First-principles data

Ba1 Mg1 Se2 (R-3m), at 4 GPa; MACE-MPA-0 (machine-learned potential) (remark: without LO-TO splitting); maximum zone-center phonon frequency (no LO-TO splitting) 247 1/cm